(010) Hf2TiMoC4 surface in C2/m, 6.3 Å thin film by r2SCAN meta-GGA (remark: doubtful: it includes the strain energy of another functional's geometry) → surface energy 3.3 J/m²
(11-20) MnTiAsSb surface in P3m1, 3.7 Å thin film by MACE-MPA-0 (machine-learned potential) → surface energy 0.7 J/m²
(001) orthorhombic indium monosulfide surface in Pnnm, 3.9 Å thin film by DFT (PBEsol) → surface energy 0.2 J/m²
(111) Cu3Au-type VPt3 surface, 4.5 Å thin film by MEAM (force field) → surface energy 1.9 J/m²
(100) tetragonal magnesium hydride surface, 11.3 Å thin film by PET-MAD-S 1.6+D3(BJ) (machine-learned potential) → surface energy 0.8 J/m²
TlGaPAs in P3m1, (11-20) surface, 6.1 Å film by PET-OMAD-S (machine-learned potential) → surface energy 0.4 J/m²
(11-20) Na3I2Br surface in P-6m2, 4.3 Å thin film by PBE+D3(BJ) (remark: doubtful: it includes the strain energy of another functional's geometry) → surface energy 0.3 J/m²
(11-20) TiCuAl surface in P3m1, 5.6 Å thin film by EAM (force field) → surface energy 1.4 J/m²